Calculated properties

bilayer of a-SiO<sub>2</sub> on top of a-InGaZnO<sub>4</sub>, Ga atom (bonded to 4 O at 1.84 to 1.90 Å; 2.0 Å into the amorphous InGaZnO4 from the interface) in a stack by HSE06 hybrid DFT (remark: one small model of the interface) => q_Ga (IAO, ground state) 1.05 e
CH2CHC adsorbed on Rh(211) by rev-vdW-DF2 => adsorbate net charge from Bader charge analysis -0.38 e, ΔWF on adsorption, 1.07 nm² per adsorbate -0.34 eV, highest unscaled harmonic adsorbate frequency ω<sub>max</sub> 3087 cm^-1
S substituting for one Pd atom at a depth of 1.9 Å in Pd(100), S relaxes off the site by BEEF-vdW on rescaled rev-vdW-DF2 geometries (remark: the same calculation in rev-vdW-DF2 missed its lab check on pure metals) => substitution energy ΔE<sub>sub</sub> (S reservoir: H<sub>2</sub>S gas minus H<sub>2</sub>, Pd reservoir: solid Pd) -0.27 eV, energy change on moving the impurity to this site from an equivalent site 3.9 Å below the surface -0.36 eV
AlN in the flat-layer P6_3/mmc-type hexagonal structure (planarity imposed), 33.3% of cation sites occupied by Y, stress-free, one quasi-random Al32Y16N48 cell by GGA-PBEsol (remark: not checked against measurements) => energy relative to the wurtzite phase 166.5 meV per formula unit
α-cristobalite SiO2(101) with 4.9 single silanols per nm², Zr atom (bonded to 4 F, and to 2 O of the surface) of intact adsorbed ZrF4, coverage 0.61 per nm² by r2SCAN on r2SCAN+rVV10 geometries => Q<sub>Bader</sub> of Zr (ground state) 2.79 e, Zr Bader charge (core-hole state, incl. hole charge) 2.96 e, increase in the adsorbate's Bader electron population with the core hole (an overestimate of the charge transfer) 0.20
cubic gallium monophosphide, gallium–phosphorus divacancy, charge +1, spin 1/2, about Cs symmetry, nucleus: P with 3 Ga at 2.35 Å, with the most spin by DD-PBE0 on HSE06 geometries => integrated spin magnetization in the atom's Voronoi volume 0.526 electrons
RhSi [Pnma], O migration by the interstitial mechanism, at the highest saddle for diffusion along [010], O next to 2 Si by r2SCAN meta-GGA (remark: rough, from a coarse k-mesh) => Ω<sub>rel</sub> 10.6 Å3
monoclinic (P21/c) ZrO2 with Si on 6.25% of the cation sites and Ce on 6.25% of the cation sites, stress-free, one quasi-random Zr28Si2Ce2O64 cell by r2SCAN+rVV10 (remark: the monoclinic phase is strongly distorted) => ⟨ε^S⟩, static relative permittivity 20.1, lowest eigenvalue of the clamped static dielectric tensor 17.3, intermediate principal static κ at fixed strain 20.0, highest principal component of the static clamped-strain permittivity 22.9
Ti-site Y in amorphous Ti<sub>42</sub>C<sub>17</sub>N<sub>41</sub>, mean over sites by PBEsol on r2SCAN geometries (remark: not checked against measurements; a learned potential made the glass; some hops differ from the host atom's; sites were chosen for an easy hop of the host's atom) => binding energy of the solute–V_Ti pair at neighbouring sites (positive = bound) 0.86 eV
layer of Co adatoms on the Si-terminated (111) surface of CoSi<sub>2</sub>, 1.12 nm² cell by optB88-vdW//rev-vdW-DF2 (remark: not checked against measurements; lies above a mixture of thinner and denser layers in rev-vdW-DF2) => mean formation energy per adsorbate under Co-rich conditions (μ_Co of the bulk solid) at 10.8 nm⁻² 0.26 eV
hydroxylated monoclinic ZrO<sub>2</sub>(-111) with 4.5 bridging OH nm⁻², H2O adsorbed on a full inhibitor layer of butylphosphonic acid (bound by BuPO3H2 + OH* → PC4H10O3* + H2O; 4.5 per nm²), 1.33 nm² cell by r2SCAN+rVV10 (remark: this method missed its lab check on layers' densities and losses; the reference surface relaxed to a lower form) => adsorption energy for molecular (undissociated) adsorption, negative if favorable -0.43 eV
a free-standing (11-20) film of 10 cation layers cut from wurtzite (P63mc) ZnO, with 1 NH3 taken up on each face per 29 Å² cell by r2SCAN+rVV10 (remark: not checked against measurements) => average net cation charge from Bader analysis in cation layer 1 from the surface, mean of both surfaces 1.22 e, average net cation charge from Bader analysis in cation layer 2 from the surface, mean of both surfaces 1.26 e, average net cation charge from Bader analysis in cation layer 3 from the surface, mean of both surfaces 1.26 e, average net cation charge from Bader analysis in cation layer 4 from the surface, mean of both surfaces 1.27 e, average net cation charge from Bader analysis in cation layer 5 from the surface, mean of both surfaces 1.27 e
polar o-HfO<sub>2</sub> with 6.25% of the cations replaced by Ti, (001) film at -1% biaxial strain, one quasi-random Hf30Ti2O64 cell, uniform polarization reversal with the polar and spacer layers swapping roles by r2SCAN meta-GGA (remark: the same calculation in r2SCAN+rVV10 missed its lab check; real films switch at far lower fields) => intrinsic E<sub>c</sub> from the steepest slope of the path (forward) 16.8 MV/cm, intrinsic coercive field from the maximum slope of the switching path, backward 16.8 MV/cm
slab model of the monoclinic HfO<sub>2</sub> (010) surface (P21/c, free-standing, 6 cation layers), with 2 H2O taken up on each face per 26 Å² cell by HSE06 on r2SCAN+rVV10 geometries (remark: not checked against measurements) => E − E<sub>ref</sub> (ref.: bulk monoclinic P21/c with isolated H<sub>2</sub>O at 0 K) -31.0 meV per cation
gaseous InH2Ph, name: dihydrido(phenyl)indium by ωB97M-V//ωB97X-D3(BJ) => weight of C-centered 2p orbitals in the vertical-ionization hole orbital 97 %, r<sub>rms</sub> of the orbital vacated on vertical ionisation 1.8 Å
4H-SiC [P63mc], Li on C's site, 4H polytype, quasi-cubic (k) C site, charge +3, Li relaxed off the site, like an interstitial beside a vacancy, no free-carrier scattering, averaged over directions by PBEsol (partly with r2SCAN force constants) + T-matrix and Boltzmann transport (remark: the same calculation in r2SCAN missed its lab check on dopants that give free carriers; the defect's scattering is probably a little low; rough, as it's largely extrapolated to long waves; from a small supercell, whose images affect the defect strongly) => κ<sub>L</sub> at 300 K with 1 × 10²¹ defects/cm³ 60.8 W/(m K)
[AlF(OH)(H<sub>2</sub>O)<sub>4</sub>]⁺(aq), octahedral, singlet by ωB97M-V/SMD//B3LYP-D4 with no outer waters => E(HOMO) -10.823 eV, energy of the lowest unoccupied molecular orbital (which may be diffuse) 0.385 eV, continuum-model energy of solvation -346.7 kJ/mol, magnitude of the dipole moment with the center of mass as origin 5.26 D
sublimation 1/2 Hf2(C6H18N4Si)2(NMe2)4(s) → HfC10H30N6Si(g) (C6H18N4Si has SMILES CN(C)[Si]([N-2])(N(C)C)N(C)C), molecular crystal, space group P21/c, 2 formula units per primitive cell by rev-vdW-DF2 (remark: this method missed its lab check on differences between like compounds; this functional's sublimation energies depend on the pseudopotentials) => magnitude of the static lattice energy (vibrations neglected) 298.1 kJ/mol, sublimation enthalpy ΔH<sub>sub</sub> at 298 K 294.0 kJ/mol
monoclinic Hf<sub>0.5</sub>Zr<sub>0.5</sub>O<sub>2</sub>, space group P21/c, doped with samarium (12.5% of cation sites) and containing 3.12% compensating oxygen vacancies, stress-free, one quasi-random Hf14Zr14Sm4O62 cell by GGA-PBEsol (remark: not checked against measurements) => mean optical dielectric constant 5.01
(CH<sub>3</sub>)_N in free-standing monolayer h-BN by r2SCAN+rVV10 (remark: the same atoms are lower as another defect; such values missed their lab check) => transition level (+2/0) above E<sub>v</sub> -1.30 eV, position of the +2/0 defect transition level relative to E<sub>vac</sub> -7.34 eV, transition level (0/−2) above E<sub>v</sub> 5.31 eV, position of the 0/-2 defect transition level relative to E<sub>vac</sub> -0.73 eV
organosilicate glass (SiCOH) with CH3/Si = 2/3 (Si<sub>27</sub>C<sub>18</sub>O<sub>45</sub>H<sub>54</sub> model), reaction Si-CH3 + HCl → Si-Cl + CH4 of one molecule with one Si-CH3 bond, at the bond with the lowest transition state found by r2SCAN on r2SCAN+rVV10 geometries (remark: barely checked against measurements; the glass is a bond-switching model; probably about 0.2 eV too low, to judge by coupled cluster on molecules) => reaction barrier measured from the molecule's most stable state beside the bond 1.65 eV
reactant complex of the gas-phase oxidative addition Ru(CH3)Cp(CO) + SiH2Cl2 → RuH(SiHCl2)(CH3)Cp(CO), singlet by ωB97X-D3(BJ) => Mayer BO (C-Si, longer additional reactant–reactant bond) 0.15, Hirshfeld partial charge summed over the first reactant's atoms 0.36 e
am-Ga<sub>2</sub>O<sub>3</sub>, Ga atom (bonded to 4 O; 3.81 Å from the defect) at an O vacancy holding one H (charge +1; as H on metal; the missing O was bonded to 3 Ga; nearest metals Ga at 1.8 Å, Ga at 1.8 Å, Ga at 2.6 Å, Ga at 3.1 Å and Ga at 3.4 Å) by r2SCAN meta-GGA (remark: such values missed their lab check; a learned potential made the glass) => ⁷¹Ga QCC (C_Q) -14.2 MHz, EFG asymmetry parameter η 0.69
1L-MoS<sub>2</sub> after S → 2 O exchange at 2.9 S sites per nm², removal of one surface atom as MoO3(g), 1.40 nm² cell by RPBE//r2SCAN+rVV10 (remark: not checked against measurements; a rebuilt layer, which a real surface needn't reach; an upper bound; this coverage is unstable against its neighbours, or a lower structure was missed) => ΔE<sub>removal</sub> at the most favorable site found, with any ligands drawn from the surface 3.00 eV
iridium [Fm-3m], Ru substitutional by PBEsol on r2SCAN geometries (remark: not checked against measurements) => heat of solution of Ru from bulk ruthenium -0.20 eV
gas-phase reaction TiCp2(NEt2)2 → TiCp2(NEt2) + NEt2 by PBE0-D3(BJ) (remark: not checked against measurements) => ΔH<sub>diss</sub>(298 K) of the bond 147.9 kJ/mol, ΔS of reaction at T = 298 K and p = 1 bar 224 J/(mol K)
Bi4/Ta(110), unreacted with the surface by GGA-PBEsol (remark: the same calculation in r2SCAN+rVV10 missed its lab check) => energy of the heaped or upright form less the flat-lying form 4.94 eV
gas-phase reaction Mo(SiMe3)F5 → MoF5 + SiMe3 by ωB97M-V//PBE0-D3(BJ) (remark: not checked against measurements) => ΔH<sub>diss</sub>(298 K) of the bond 150.3 kJ/mol, ΔG (298 K, 1 bar) 94 kJ/mol, ΔG (500 K, 1 bar) 54 kJ/mol, ΔG (700 K, 1 bar) 16 kJ/mol
B20 ruthenium monosilicide, Zn interstitial by DD-RSH-CAM (remark: a lower state may be missing; a further charge may be stable; a charge may not be stable; this method missed its lab check) => highest stable charge state 2 e
substitutional nitrogen impurity (N_O) in an amorphous oxide of In and Ga in the atomic ratio 2:1, at an O site originally bonded to Ga at 1.85 Å, In at 2.07 Å, In at 2.11 Å by r2SCAN meta-GGA (remark: a learned potential made the glass; not checked against measurements, and a related check on crystals missed; one site in one model; may include the glass's own relaxation) => transition level (+1/−1) above E<sub>v</sub> 0.84 eV
pristine Cu(111), reaction [C6H5N]H* + RuO4 → [C6H5N]ORuO2(OH)* at a full inhibitor layer of aniline (bound by aniline → C6H6N* + ½ H2; 5.4 per nm²), 1.48 nm² cell by optB88-vdW//r2SCAN+rVV10 (remark: not checked against measurements) => TS energy relative to separated reactants 0.01 eV, activation energy from the adsorbed state 0.66 eV, final-state energy with products adsorbed, relative to reactants at infinite separation -1.31 eV
HfO<sub>2</sub> (monoclinic, (001) orientation) on SiO<sub>2</sub> (amorphous), Hf atom (bonded to 8 O at 2.02 to 2.52 Å; 2.3 Å from the defect's centre; 1.1 Å into the monoclinic HfO2 from the interface) at an O vacancy (charge +2; 1.8 Å into the monoclinic HfO2 from the interface) in a stack by PBEsol ΔSCF on HSE06 geometries (remark: atoms' shifts narrowly missed their lab check; one small model of the interface; atoms move off their sites; the frozen core made Hf's shifts 21% too large in test molecules) => Hf 4f binding energy shift with respect to the same atom without the defect 1.20 eV, initial-state component of the Hf 4f CLS vs. the same atom in the defect-free cell 1.25 eV, core-hole screening contribution to the Hf 4f shift with respect to the same atom in the absence of the defect -0.05 eV